{"compound": "SnGeBi4Te8", "system": "2D slab", "method": "r2SCAN", "mh* (harmonic average over directions) [m_e]": 0.425}